{"formula": "hexagonal Pd2Si", "sg": "#189", "case": "F interstitial defect (F(i)), P_HF = P_H2 = 1 bar, solid solution only, compounds not considered", "xc": "r2SCAN+rVV10 on rescaled r2SCAN geometries", "remark": "not checked against measurements", "log₁₀ solubility of F (F/host atomic ratio) at 100 °C": -24.7, "log₁₀ solubility of F (F/host atomic ratio) at 400 °C": -15.8, "log₁₀ solubility of F (F/host atomic ratio) at 800 °C": -11.5}
{"formula": "tetragonal TiAl3", "sg": "#139", "case": "F interstitial defect (F(i)), p(F2) = 1 bar, compound formation neglected", "xc": "PBEsol on rescaled r2SCAN geometries", "remark": "not checked against measurements; beyond the dilute limit, so only a formal value", "log₁₀ solubility of F (F/host atomic ratio) at 100 °C": 13.2, "log₁₀ solubility of F (F/host atomic ratio) at 400 °C": 5.6, "log₁₀ solubility of F (F/host atomic ratio) at 800 °C": 2.1}
{"formula": "cubic Pt", "sg": "#225", "case": "F interstitial defect (F(i)), p(F2) = 1 bar, compound formation neglected", "xc": "RPBE on rescaled r2SCAN geometries", "remark": "not checked against measurements; run without spin, though r2SCAN would give the crystal moments", "log₁₀ solubility of F (F/host atomic ratio) at 100 °C": -39.9, "log₁₀ solubility of F (F/host atomic ratio) at 400 °C": -23.9, "log₁₀ solubility of F (F/host atomic ratio) at 800 °C": -16.4}
{"formula": "cubic Ir", "sg": "#225", "case": "one fluorine atom captured by a single vacancy, equilibrium vacancies, 1 bar F2, compound formation excluded", "xc": "RPBE on rescaled r2SCAN geometries", "remark": "not checked against measurements", "log₁₀ solubility of F (F/host atomic ratio) at 100 °C": -30.3, "log₁₀ solubility of F (F/host atomic ratio) at 400 °C": -18.1, "log₁₀ solubility of F (F/host atomic ratio) at 800 °C": -12.3}